r2SCAN run on Mg5SSe2Te2 (Imm2) finished: calculated E_gap = 2.56 eV
PBEsol run on Li2HOCl (Pnma), +2.4% biaxial strain in the (001) plane finished: cell parameter a = 9.880 Å, unit cell dimension b = 5.539 Å, c-axis length = 5.391 Å, calculated density = 1.493 g/cm^3, mean nearest-neighbour (NN) spacing = 1.620 Å, shortest Li–neighbor distance in the first coordination shell = 1.934 Å
r2SCAN run on HfSiTe, 2D form, in-plane strain: +1%, biaxial finished: mean nearest-neighbour (NN) spacing = 2.777 Å, thickness excluding van der Waals radii = 6.911 Å, shortest Hf–neighbor distance in the first coordination shell = 2.782 Å, d_max from Hf to its first coordination shell = 2.944 Å
PET-MAD-S 1.6 (machine-learned potential) run on Al2As2InP (Imm2), under biaxial strain of -1.2% in the (010) plane finished: energy relative to the unstrained structure = 2.887 meV atom⁻¹, average of the two in-plane principal stresses (tension taken as positive) = -1.655 GPa
r2SCAN run on AuMn (Pm-3m) (remark: not the ground state) finished: E_form = -0.31 eV per atom
LDA run on Co3Ge2Nb3Si (P-62m) finished: density of states at the Fermi level = 1.014 states/eV per atom
PBE run on InSn (Cmme), under biaxial strain of -1.5% in the (100) plane (remark: doubtful) finished: energy relative to the unstrained structure = 0.951 meV atom⁻¹
PBEsol run on AuFeH6K2 (P4/mmm) finished: calculated E_gap = 0.00 eV